formula	symmetry	case	measured	theory	formation energy from the elements [eV atom⁻¹]
Zn2SiO4-III	Pnma	-	Zn2SiO4 (R-3): formation enthalpy = -2.4233 eV/atom (298 K)	HSE06 hybrid DFT	-2.17
V₃O₇ (trivanadium heptoxide)	#15	-	-	r2SCAN+rVV10	-2.54
AcGaN₂	#129	-	-	r2SCAN meta-GGA	-0.89
ZnGaAlGeP4	I-4	-	-	r2SCAN+rVV10	-0.44
CuTcO₄	#82	-	-	r2SCAN meta-GGA	-1.25
Zn₂Ge₃O₈	#36	-	-	r2SCAN meta-GGA	-1.73
HgBe3Te4	P-4m2	-	-	r2SCAN+rVV10	-0.35
TiGe₂₃N₃₂	#166	-	-	r2SCANh	-0.12
Ni₆VO₈	#225	-	-	r2SCAN+U	-1.44
Ir₃O₇	#14	-	-	r2SCAN meta-GGA	-0.80
Sr₈CuIn₁₄PSe₁₆S₁₆	#6	-	-	HSEsol	-1.12
Ba₂WRe₂O₁₂	#4	-	-	r2SCAN meta-GGA	-2.39
Al₃₅BN₃₆	#156	-	-	r2SCAN meta-GGA	-1.59
MgIn₄Te₄	#166	-	-	r2SCAN+rVV10	-0.46
ThMgAl₄₄Si₁₄	#83	-	-	r2SCAN meta-GGA	0.15
Cs₂CaCl₄	#14	spin polarization neglected	-	r2SCAN meta-GGA	-2.43